Simulation summary

cubic Pa₁₅SbN₁₆ in Im3̄m | r²SCAN | crystal density 12.91 g/cm^3 | formation energy ΔE_cp relative to the most competing phases 197 meV/atom | cohesive energy 7.02 eV/atom | density of states at the Fermi level 0.63 per eV per atom
tetragonal CdAg₃ in I4/mmm | r²SCAN | crystal density 10.10 g/cm^3 | formation energy ΔE_cp relative to the most competing phases -3 meV/atom | cohesive energy 2.47 eV/atom | density of states at the Fermi level 0.26 per eV per atom
triclinic V₂Lu₂O₇ in P1̄ | r2SCAN+U | crystal density 6.10 g/cm^3 | formation energy ΔE_cp relative to the most competing phases 58 meV/atom
hexagonal CoTc₃ in P6₃/mmc | r²SCAN | crystal density 11.14 g/cm^3 | formation energy ΔE_cp relative to the most competing phases -2 meV/atom | cohesive energy 5.88 eV/atom | density of states at the Fermi level 0.78 per eV per atom
SbSeS5 in P1 | r2SCAN+rVV10 | crystal density 3.03 g/cm^3 | formation energy ΔE_cp relative to the most competing phases 106 meV/atom | cohesive energy 2.99 eV/atom
ThTaN3 in Pnma | r2SCAN+rVV10 | crystal density 11.61 g/cm^3 | formation energy ΔE_cp relative to the most competing phases -197 meV/atom | cohesive energy 7.60 eV/atom
orthorhombic Bi₂TeS₂ in Pnma | r2SCAN+rVV10 | crystal density 6.77 g/cm^3 | formation energy ΔE_cp relative to the most competing phases 55 meV/atom | cohesive energy 3.09 eV/atom
rhombohedral TlBS₂ in R3̄m | r2SCAN+rVV10 | crystal density 5.66 g/cm^3 | formation energy ΔE_cp relative to the most competing phases -29 meV/atom | cohesive energy 4.24 eV/atom